DFT results

With evGW@r²SCAN, we obtain for Mg4SeTe3 [I-42m] (-0.8% biaxial strain in the (001) plane) a calculated band gap of 4.03 eV. Calculations on monoclinic Se6 Sn2 Ti1 [C2/m] with r²SCAN+D3(BJ) yield a highest zone-centre vibration of the computed cell of 272.6 cm⁻¹. Calculations on Ba2HfS2Se2 [I4/mmm] (+2.4% biaxial strain in the (001) plane) with rVV10+SOC yield an energy relative to the unstrained cell of 13.13 meV/atom and a mean in-plane stress, positive in tension of 2.826 GPa. With r²SCAN-L, we obtain for hexagonal La1 P1 Rh1 [P-6m2] a calculated band gap of 0.00 eV. In the lab, La1 P1 Rh1 (I41md) shows a band gap of 0 eV (a metal, no gap). With r2SCAN, we obtain for cubic Ge1 N8 Si5 [F-43m] ([111] axis strained by +1.6%, remaining dimensions unchanged) an energy relative to the unstrained cell of 5.018 meV/atom and a uniaxial stress, positive in tension of 11.68 GPa. Calculations on Nb6WPt [I4/mmm] with MACE-MPA-0 (machine-learned potential) yield a lowest optical phonon at the zone centre (negative if imaginary) of 100.5 cm⁻¹. Calculations on trigonal Mg4 S1 Se1 Te2 [P3m1] with rSCAN yield an electron effective mass of 0.25 m_e. With HSE06, we obtain for tetragonal Ba2 H2 S1 [I4/mmm] a formation energy of -1.19 eV/atom.